DFT results

Crystal & Space group & System & observed & Method & Remark & Result \\
\hline
monoclinic Li3NbO4 & P2/c & (10-1) surface, top layer Li3NbO4, then Li3NbO4, from the bulk band edges & - & HSE06 hybrid DFT & - & ionization potential 7.65 eV \\
LuNi0.75Fe0.25O3 & Pnma & randomly mixed alloy & - & r²SCAN+U & - & E_f -2.56 eV per atom \\
tetragonal Zr2Ni2InSb & I-42d & (101) surface, top layer a half layer of Ni, then ZrSb & - & r2SCAN meta-GGA & - & outward displacement of the outermost Ni atoms relative to the slab centre -0.20 Å \\
K3Co2F7 & C2 & (311) surface, ending in KF over Co and 2 F & - & r²SCAN+U & - & specific surface energy 0.61 J/m2 \\
orthorhombic Er2HfS5 & Pnma & substitutional Mg impurity at the Er site & - & DD-RSH-CAM & further charges may be stable; 4f levels left out & transition level (+/-) above E_v 0.11 eV; transition level (+/-) below E_c 2.06 eV \\
tetragonal NdZnAsO & P4/nmm & (101) surface, top layer As, then ZnO, from the bulk band edges & - & r2SCAN meta-GGA & 4f levels left out & conduction band minimum below the vacuum level 3.58 eV \\
monoclinic AlTaO4 & C2/m & Ta monovacancy & - & HSE06 hybrid DFT & - & double donor level (2+/+) above E_v 0.60 eV; double donor level (2+/+) below E_c 5.14 eV; donor level (+/0) above E_v 1.51 eV; donor level (+/0) below E_c 4.24 eV; acceptor level (0/-) above E_v 1.99 eV; acceptor level (0/-) below E_c 3.76 eV \\
rhombohedral CuScO2 & - & substitutional Zr impurity at the Sc site & - & HSE06 hybrid DFT & - & transition level (+/-) above E_v 2.88 eV; transition level (+/-) below E_c 0.72 eV \\
beta-Ca2SiO4 & P2_1/c & substitutional As impurity at the Si site & - & r²SCAN with HSE06 band edges & - & zero-phonon energy for hole capture at a centre of charge -1 3.37 eV; Franck-Condon shift d_FC for capture of a hole by a center of charge -1 2.20 eV; average vibrational quantum for hole capture by a center of charge -1 31 meV; lower bound on the electron–phonon coupling strength (Huang–Rhys S) for hole capture at defect charge -1 69.9; crossing-point barrier for nonradiative multiphonon hole capture by the center in charge state -1 0.16 eV; emission peak energy for radiative hole capture in charge state -1 1.17 eV \\
monoclinic BaGeSiS4 & P2_1/m & Ba monovacancy, optimal growth conditions for forming the defect & - & r²SCAN+rVV10 with HSE06 band edges & further charges may be stable & E_form (E_F at midgap) 0.92 eV \\
luzonite-type In3GaAs4 & P-43m & neutral As vacancy, As-rich & - & r²SCAN+rVV10 & - & unrelaxed formation energy E_f 2.90 eV \\
C40 CrSi2 & P6_222 & (10-10) surface, top layer a half layer of Si, then Cr & CrSi2 (P6222): work function 3.7 eV & r2SCAN meta-GGA & - & workfunction 4.57 eV \\
monoclinic Sr6PdN & C2/m & - & - & r²SCAN+rVV10 & - & theoretical bandgap energy 0.00 eV \\
monoclinic Na2Cu(NO3)4 & P2_1/c & Na vacancy migration, ion charge: 1, path: the easiest & - & HSE06 on a learned potential's paths & - & diffusion energy barrier 0.40 eV \\
Sc3WO7 & C2221 & (110) surface, ending in half a plane of O over 2 O and O, from the bulk band edges & - & r²SCAN+U & - & conduction band minimum below the vacuum level 4.30 eV \\
monoclinic Y4Al2O9 & - & substitutional N impurity at the O site, Wyckoff 4e, x = 0.43, y = 0.24, z = 0.62 & - & r²SCAN with HSE06 band edges & - & triple donor level (3+/2+) above E_v 1.10 eV; triple donor level (3+/2+) below E_c 4.93 eV; acceptor level (0/-) above E_v 2.41 eV; acceptor level (0/-) below E_c 3.63 eV \\